Crystal & System & Functional & Remark & Result \\
\hline
amorphous In-Ga oxide (In:Ga = 2:1) & O atom (bonded to 2 In and 1 Ga; 2.80 Å from the defect) at an O vacancy (charge 0; the missing O was bonded to 2 In and 2 Ga; nearest metals Ga at 1.6 Å, In at 2.1 Å, Ga at 2.2 Å, In at 2.4 Å and Ga at 3.4 Å) & DFT-r2SCAN & such values missed their lab check; a learned potential made the glass; the structure isn't a minimum in HSE06 & ¹⁷O quadrupole coupling C_Q (eQV_zz/h) 5.32 MHz; asymmetry ηQ of the quadrupole coupling tensor 0.85 \\
amorphous In-Ga-Zn oxide (In:Ga:Zn = 3:1:1) & O atom (bonded to 3 In; 3.93 Å from the defect) at interstitial H (charge -1; as a hydroxyl; nearest metals In at 2.6 Å, Zn at 2.8 Å, In at 2.8 Å, In at 2.9 Å and In at 3.0 Å) & DFT-r2SCAN & such values missed their lab check; a learned potential made the glass; it may ionize in a larger cell; metals trap two of the electrons, and in HSE06 such forms are almost never as stable as charge +1; includes a lasting rearrangement of the glass & ¹⁷O quadrupole coupling C_Q (eQV_zz/h) 5.17 MHz; asymmetry ηQ of the quadrupole coupling tensor 0.46 \\
amorphous In-Ga-Zn-O (In:Ga:Zn = 2:1:2) & O atom (bonded to 2 In, 1 Ga and 1 Zn at 1.82 to 2.40 Å), defect-free, quenched sample 7 & r2SCAN with semicore states & such values missed their lab check; a learned potential made the glass & ¹⁷O quadrupole coupling C_Q (eQV_zz/h) -3.17 MHz \\
Ga2O3 (amorphous) & O atom (bonded to 3 Ga; 3.37 Å from the defect) at interstitial H (charge -1; as a hydroxyl; nearest metals Ga at 2.5 Å, Ga at 2.6 Å, Ga at 2.9 Å, Ga at 3.2 Å and Ga at 3.2 Å) & LAK on r2SCAN geometries & such values missed their lab check; a learned potential made the glass; it may ionize in a larger cell; metals trap two of the electrons & ¹⁷O quadrupole coupling C_Q (eQV_zz/h) 5.29 MHz \\
amorphous indium-gallium oxide (1:2 In:Ga) & O atom (bonded to 3 Ga; 2.74 Å from the defect) at an O vacancy holding one H (charge -1; as H on metal; the missing O was bonded to 3 Ga; nearest metals Ga at 1.6 Å, Ga at 2.1 Å, Ga at 2.9 Å, In at 3.1 Å and In at 3.4 Å) & HSE06 on r2SCAN geometries & such values missed their lab check; a learned potential made the glass; metals trap two of the electrons, and in HSE06 such forms are almost never as stable as charge +1; includes a lasting rearrangement of the glass & ¹⁷O quadrupole coupling C_Q (eQV_zz/h) 6.90 MHz \\
amorphous In-Ga-Zn oxide (In:Ga:Zn = 5:1:6) & O atom (bonded to 2 In and 2 Zn; 2.66 Å from the defect) at an O vacancy with one H 3.7 Å away (charge -1; as H on metal; the missing O was bonded to 2 In and 2 Zn; the metals nearest to the vacant site are Zn at 1.8 Å, In at 2.0 Å, Zn at 2.3 Å, In at 2.7 Å and In at 3.4 Å) & LAK on r2SCAN geometries & such values missed their lab check; a learned potential made the glass; it may ionize in a larger cell; metals trap two of the electrons, and in HSE06 such forms are almost never as stable as charge +1 & ¹⁷O quadrupole coupling C_Q (eQV_zz/h) -2.51 MHz \\
amorphous In-Ga-Zn-O (In:Ga:Zn = 3:2:1) & O atom (bonded to 3 In and 1 Zn; 3.35 Å from the defect) at an O vacancy (charge 0; the missing O was bonded to 1 In, 1 Ga and 2 Zn; nearest metals Ga at 1.7 Å, Zn at 2.0 Å, In at 2.4 Å, Zn at 2.5 Å and Ga at 3.2 Å) & DFT-r2SCAN & such values missed their lab check; a learned potential made the glass & ¹⁷O quadrupole coupling C_Q (eQV_zz/h) -2.34 MHz; asymmetry ηQ of the quadrupole coupling tensor 0.80 \\
amorphous gallium-zinc oxide (1:1 Ga:Zn) & O atom (bonded to 1 Ga and 2 Zn; 2.61 Å from the defect) at an O vacancy with one H 2.8 Å away (charge -1; as H on metal; the missing O was bonded to 2 Ga and 1 Zn; the metals nearest to the vacant site are Ga at 1.5 Å, Zn at 1.9 Å, Ga at 2.1 Å, Zn at 3.3 Å and Ga at 3.4 Å) & LAK on r2SCAN geometries & such values missed their lab check; a learned potential made the glass; metals trap two of the electrons & ¹⁷O quadrupole coupling C_Q (eQV_zz/h) 4.34 MHz \\